Calculated properties

1. K3P [P63/mmc]: DFT-r2SCAN net magnetization 0.00 μ_B/atom